Sc3InS [Pnma], (011) surface by r²SCAN+rVV10 → surface formation energy 1.49 J m⁻²
Ti₃Mg₂O₈ [P6₃mc], (101̄3) slab by r2SCAN → surface formation energy 1.13 J m⁻²
CaZn3Ga [I4mm], (102) surface by r2SCAN → surface formation energy 1.02 J m⁻²
Ga₂PdEr [Cmcm], (021) slab by r2SCAN → surface formation energy 1.47 J m⁻²